DFT results

Calculations on TaHfC<sub>2</sub> (space group P4/mmm) (at 5 GPa) with PBEsol yield a DOS within ~0.2 eV of E<sub>F</sub> of 0.265 states/eV per atom and a mean magnitude of the group velocity on the Fermi surface of 8.059 10⁵ m/s.
With LDA (VWN), we obtain for PbSi<sub>3</sub>C<sub>4</sub> (space group Pmm2) a calculated band gap of 0.86 eV.